Crystal, Symmetry, Method, Mean on site force constant (Zn) [N/m], Mean on site force constant (In) [N/m], Mean on site force constant (Te) [N/m], Mean on site force constant (Se) [N/m]
ZnIn2TeSe3, P1, r2SCAN+rVV10, 90, 135, 115, 116